Computed values

[optPBE-vdW] HgAu₂SiSTe₂Se in Cm (remark: doubtful: the cell and its end members may not have kept one structure): E_mix (ref. Au₂HgSiSSe₃ and Au₂HgSiSTe₃, both Cm) = 4.712 meV/atom